Simulation summary

[ωB97M-V//r2SCAN+rVV10 with a CCSD(T) cluster correction] (2×1) Si(100) with H on every dimer atom, one each, etch step (*Si)2(*SiH)SiF + HF(g) + HF(g) → (*Si)2SiF2 + *SiH2 + HF(g) (HF breaking the Si-Si dimer bond, with a second HF as the proton's relay), surface area of 1.18 nm² per cell (remark: not checked against measurements): E_coads of both molecules before reaction (negative if bound) = -0.62 eV
[HSE06 on r2SCAN geometries] amorphous multicomponent oxide with In, Ga and Zn cations in a mole ratio of 5:1:6, H atom (neighbours Zn at 1.71 Å (which has 4 O); nearest O at 2.17 and 2.43 Å) with the most spin in its sphere at an O vacancy holding two H (charge +1; as two H on metals; the missing O was bonded to 2 In and 1 Ga; nearest metals Ga at 1.7 Å, In at 2.1 Å, Zn at 3.1 Å, In at 3.3 Å and Zn at 3.3 Å) (remark: a learned potential made the glass; the structure isn't a minimum in HSE06; this form is never the stable one in HSE06): A_iso(¹H) = 967 MHz, ¹H hyperfine coupling tensor principal component (smallest in magnitude) = 963 MHz, intermediate-magnitude principal value of the ¹H hyperfine tensor = 968 MHz, A_max(¹H) (hyperfine principal value of largest magnitude) = 970 MHz
[HISS] 4H-SiC in P63mc, P on Si's site next to interstitial H, on the hexagonal site of Si, net spin 1 μB at charge +1 and 0 μB at charge 0, in a metastable form at charge +1 (remark: one charge is never the lowest (negative U)): mass-weighted lattice relaxation ΔQ between the +1 and 0 charge states = 1.40 amu^½ Å, maximum atomic displacement between charge states +1 and 0 = 0.31 angstrom
[harmonic transition-state theory on optB88-vdW//rev-vdW-DF2] reaction Mo(C6H6)(CO)3* → Mo(cyclo[CCHCHCHCHCH])(CO)3* + H* on Mo(110) (remark: the same calculation in rev-vdW-DF2 missed its lab check on barriers; it probably has a faster way to split): log10(kf/s⁻¹) at 200 °C = 3.9, log10(kf/s⁻¹) at 300 °C = 5.8, log10(kf/s⁻¹) at 400 °C = 7.2, log₁₀(k_−1/s⁻¹), reverse step, per site with θ = 1 for each reacting adsorbate, T = 300 °C = 1.9, log10 of the reaction probability per gas-surface collision at 300 °C = 0.0
[ωB97M-V/SMD//B3LYP-D4] intermediate in the aqueous cleavage of the Si-Si bond of SiH(SiH3)(OH)-SiH3 (a cluster model of silicon) by HF, 3 further explicit waters, etchant at 1 mol/L, associative path; at this point: adduct: Si-Si WBO (bond to leaving group) = 0.96, charge of the central Si in Knizia's intrinsic atomic orbital scheme = 0.73 e, net atomic charge of the leaving Si from IAO population analysis = 0.35 e, Si-F WBO (newly formed bond) = 0.30
[LDA + Kubo-Greenwood on PBEsol geometries] NiSi2 in Fm-3m, #225, randomly distributed B_Si substitutional defects, c = 12.1/100 per lattice site, or 18% relative to Si sites only, static ions, directional average (remark: not checked against measurements; over 15% unsure, as the sampled cells differ): residual electrical resistivity = 39.9 micro-ohm cm, ρ_res/c (c = defect concentration) = 3.3 μΩ cm per % of sites
[r2SCAN + T-matrix and Boltzmann transport] wurtzite GaN, Mo_Ga center, defects of charge +3, no scattering by free electrons or holes, mean over crystal directions (remark: this method missed its lab check on dopants that give free carriers; the defect's scattering is probably a little low): critical defect density nc for a 10% loss of lattice thermal conductivity (LTC) at 300 K = 5.6e+18 cm^-3, critical defect density nc for a 50% loss of lattice thermal conductivity (LTC) at 300 K = 1.1e+20 cm^-3
[HSE06-D3(BJ)//r2SCAN+rVV10] bare Ge(100), with buckled dimers (p(2×2)), reaction SiH4 → SiH3* + H*, 1.28 nm² cell (remark: r2SCAN+rVV10 missed its lab check on barriers; a lower path may exist): ETS − EIS, with the adsorbed state as initial state (IS) = 0.68 eV, ETS relative to the separated reactants = 0.20 eV